First-principles data

Sb on Si's site next to Se on Si's site in diamond cubic Si (space group Fd-3m) (charge 0, spin 1/2, about C3v symmetry) was studied in DD-PBE0 on HSE06 geometries (remark: probably depends on the cell's size), where its spin population summed over all Sb atoms equals 0.01 electrons, its spin population summed over all Se atoms equals 0.03 electrons and its spin population summed over all Si atoms equals 0.96 electrons.